First-principles data

| compound | space group | system | functional | remark | result |
|---|---|---|---|---|---|
| InGaZnO4 | P2/m | Al on Ga's site next to interstitial O, Ga and Zn ordered in rows, charge +1, spin 1/2, about Cs symmetry, nucleus: O with 1 O at 1.31 Å, 1 Al at 1.95 Å and 1 In at 2.36 Å, part of the defect and with the most spin | r²SCAN on HSE06 geometries | in a test radical the isotropic part was over 25% off the all-electron value | isotropic hyperfine interaction with the oxygen-17 nucleus -57.4 MHz; oxygen-17 anisotropic hyperfine constant b, defined by A∥ = a + 2b -76.7 MHz |
| dried amorphous SiO2, with strained, exposed Si and 1.4 free OH per nm² | - | reaction BCl3 → BCl2* + Cl*, 1.45 nm² cell, gas at 10 Pa | transition-state theory on r²SCAN+rVV10 | this method missed its lab check on sticking probabilities; one patch of a glass that a learned potential made; the product can fall back, so it assumes a further step that takes 1 s; the slab has a lower form | log₁₀ of the net reaction rate per surface site (s⁻¹) at 150 °C, side reactions ignored 2.7; log₁₀ of the net reaction rate per surface site (s⁻¹) at 250 °C, side reactions ignored 2.2; log₁₀ of the net reaction rate per surface site (s⁻¹) at 350 °C, side reactions ignored 1.9; log₁₀ of the net reaction rate per surface site (s⁻¹) at 450 °C, side reactions ignored 0.7 |
| bare monoclinic HfO2(001) | - | Cl atom (bonded to Mo, and to Hf of the surface) of intact adsorbed MoO2Cl2, coverage 0.95 per nm² | r²SCAN ΔSCF on r²SCAN+rVV10 geometries | its lab check passed, but had no case like this; the surface is metastable, as it has a lower form; partly dissociated, with a bond stretched by over 18%; at best metastable, as a reacted form is lower; a bond of the surface opens | E$_{B}$(Cl 2p3/2) (adsorbate-free surface E$_{vac}$ = 0, calibrated to one experimental line) 203.81 eV |
| gaseous ZrH2Cl | - | name: chlorodihydridozirconium | binary-encounter-Bethe (BEB) theory on Hartree-Fock orbitals with an ωB97M-V threshold | not checked against measurements; Hartree-Fock's electronic state may differ from DFT's; a structure keeps a stray imaginary mode | total electron ionization cross section at 8 eV 0.0123 Å²; total electron ionization cross section at 10 eV 0.262 Å²; total electron ionization cross section at 12 eV 0.591 Å²; total electron ionization cross section at 15 eV 2.02 Å²; total electron ionization cross section at 20 eV 4.39 Å²; total electron ionization cross section at 30 eV 7.00 Å² |
| Ti_Rh at the Σ3 (111)[1-10] STGB in CsCl-type RhAl | - | 1 solute atom per 0.61 nm² | GGA-PBEsol | not checked against measurements; the fracture surfaces are metastable | Δ(2γ_int) per solute atom in the Rice-Wang model, solute at its most stable site on either fracture surface (negative = embrittling) -1.02 eV |
| amorphous indium gallium oxide with an atomic In:Ga ratio of 2:1 | - | In atom (bonded to 6 O at 2.00 to 2.46 Å), sample 2, generated by quenching, no defect introduced | r²SCAN | such values missed their lab check, which had only other elements; a learned potential made the glass | C_Q(¹¹⁵In) -303 MHz; η (EFG) 0.78 |
| Pca2₁ ZrO$_{2}$ with Al on 9.38% and V on 9.38% of the cation sites | - | zero pressure, one Zr$_{26}$Al$_{3}$V$_{3}$O$_{64}$ SQS | r²SCAN+rVV10 | the polar phase is strongly distorted | mean Bader charge on Al atoms 2.59 e; mean Bader charge on Zr atoms 2.69 e; mean Bader charge on V atoms 2.35 e; mean Bader charge on O atoms -1.32 e |
| Mo((CH3)3CN)(N(CH3)2) adsorbed on Si-terminated hexagonal MoSi2(10-11) | - | - | optB88-vdW//rev-vdW-DF2 | the same calculation in rev-vdW-DF2 missed its lab check | E$_{form}$ using solid Mo and CH$_{4}$, NH$_{3}$ and H$_{2}$ gases as references 3.36 eV |
| amorphous Si$_{2}$N$_{2}$O with surface concentrations [NH$_{2}$] = 1.7 nm⁻², [OH] = 3.4 nm⁻² and [NH] = 3.4 nm⁻² | - | etch step (*NH)2(*O)Si(OH) + HF(g) → (*NH)(*O)SiF(OH) + *NH2 (HF breaking the Si-N back bond), at the Si atom initially bonded to two O (1.62, 1.66 Å) and two N (1.70, 1.73 Å), 1.73 Å bond cleaved, 1.18 nm² surface cell | HSE06-D3(BJ)//r²SCAN+rVV10 | r2SCAN+rVV10 missed its lab check on barriers; a higher saddle may lie on the way; its edge-sharing tetrahedra may be unusually reactive; one patch of a glass that a learned potential made; one site of one small amorphous model; the surface is metastable, as it has a lower form | activation energy from the adsorbed state 1.08 eV; transition-state energy relative to the separated reactants 0.26 eV; ΔE‡_rev 1.15 eV |
| cyclo[CCHCH(O)CHCHCH]* → CHCHCHCCHCHO* on Ir(111) | - | - | harmonic transition-state theory on r²SCAN+rVV10//rev-vdW-DF2 | the same calculation in rev-vdW-DF2 missed its lab check on barriers | log10 k$_{fwd}$ (s⁻¹) at 200 °C 2.2; log10 k$_{fwd}$ (s⁻¹) at 300 °C 4.3; log10 k$_{fwd}$ (s⁻¹) at 400 °C 5.7; log10 of the reverse rate coefficient in s⁻¹ at 300 °C -2.2 |
| the aqueous cleavage of the Ga-O bond of Ga(OH)2(H2O)-OGa(OH)2(H2O) (a cluster model of Ga2O3) by oxalic acid | - | 3 further explicit waters, etchant at 1 mol/L, a path on which the metal first binds the new group | ωB97M-V/SMD//B3LYP-D4 | this method missed its lab check; the metal has fewer neighbors than in many solids, so may react far more easily than its film; the metal may hold too few waters; ωB97M-V's barriers on metals are below measured ones; forms with a further bridge, which can be much lower, were left out | Gibbs energy of activation at 25 °C taken as the largest increase from the reactants or any preceding minimum 60.6 kJ/mol; common logarithm of the transition-state theory (TST) rate per bond per second in 1 molar etchant at 25 °C 2.2 |
| monoclinic P21/c ZrO$_{2}$ with 6.25% cation-site Ga doping and 1.56% of O sites vacant for charge compensation | - | zero pressure, one Zr$_{30}$Ga$_{2}$O$_{63}$ SQS | r²SCAN+rVV10 | not checked against measurements | average high-frequency dielectric constant ε$_{∞}$ 4.80 |
| clean Ru(0001) | - | (cyclopentadienyl)tris(dimethylamido)hafnium adsorbed on a full inhibitor layer of pyridine (bound by pyridine → pyridine*; 2.5 per nm²), in-plane cell area 1.57 nm² | r²SCAN+rVV10 | - | shortest H···H distance between the molecule and an inhibitor 2.11 Å; h(Hf) of the precursor above the uppermost heavy atom of the unperturbed layer 3.9 Å; total Bader charge of the adsorbed molecule 0.02 e |
| reaction 4 Ir(acac)3(g) + 5 SiHCl3(g) + 23 H2(g) → Ir4Si5(s) + 12 CH3CHCH2(g) + 12 CH2CO(g) + 15 HCl(g) + 12 H2O(g) | - | acac: acetylacetonate | ωB97M(2) with measured sublimation enthalpies and rev-vdW-DF2's formation energy of the solid | the same calculation in ωB97M-V missed its lab check | ΔH$_{r}$ at 298 K 18.03 eV |
| clean Si(100)-p(2×2) with buckled dimers | - | one impact of a neutral 25 eV Ar atom, incident along the normal, on a line that passes 1.31 Å from Si 0.7 Å below the top and 0.90 Å from Si 1.4 Å below the top, slab at 0 K, at the moment of the greatest force on the projectile | r²SCAN | not checked against measurements; one trajectory, not a mean | PE vs. resting slab + distant projectile 10.47 eV |
| β-gallium oxide | - | Mo replacing Ga, charge-state-specific ground-state geometry | DD-r²SCAN | not checked against measurements | relaxation volume of the defect with charge +3, electron chemical potential at the VBM 7.7 Å3; defect relaxation volume in charge state +3 at E$_{F}$ = E$_{CBM}$ 29.3 Å3; biaxial strain coefficient of the formation energy ((001) plane, tensile strain positive) in charge state +3, Fermi energy at the valence-band maximum -115 meV/%; rate of change of formation energy with axial tensile strain, stress applied along [100] only, charge +3, electron chemical potential at the valence band maximum -11 meV/% |